| Crystal | Space group | Case | Method | Result |
|---|---|---|---|---|
| cinnabar (HgS) | P3221 | -0.8% biaxial strain in the (11-20) plane | r2SCAN+D4+SOC | strain energy Es 0.466 meV atom⁻¹; average in-plane stress (σxx + σyy)/2 (tensile > 0) -0.389 GPa |
| AgAlO₂ | P6₃/mmc | uniaxial strain ε = +1% along [0001] | MS-PBEl | strain energy Es 1.379 meV atom⁻¹; σ_uniaxial (tensile > 0) 4.214 GPa |